crystal; space group; system; theory; result
TaNbCu3Al3; P4mm, no. 99; Li atom occupying a Cu lattice site (next to 2 Al, 6 Cu, 2 Nb and 2 Ta), 1 out of 12; DFT-PBEsol; N(E) within ~0.4 eV of E_F 0.566 states/eV per atom
BaPo; Fm-3m; (110) surface, 12.5 Å film; DFT-HSE06; "mean nearest-neighbour distance 3.512 Å; height difference between the highest and lowest nuclei in the film 10.18 Å; minimum interatomic distance 3.450 Å"
Cd2HgZn2S5; Cm; (010) surface, 7.9 Å film; r2SCAN+D3(BJ)-ATM; electron affinity (EA) 4.15 eV
ZrTiSnS6; R3, no. 146; -; HSE06+D3(BJ); electron effective mass m* 0.71 m_e